Formula & Theory & Remark & Thermodynamic threshold (T = 0 K) [eV] \\
\hline
dissociation of an isolated MoOF$_3$ molecule into MoF$_3$ and O⁻ upon capture of a free electron & B2GP-PLYP-D3(BJ)//ωB97X-D3(BJ) & not checked against measurements & 4.81 \\
gas-phase electron-impact dissociative ionization PdCl$_2$ + e⁻ → Cl⁺ + PdCl + 2e⁻ & CCSD(T)//ωB97X-D3(BJ) & not checked against measurements & 15.09 \\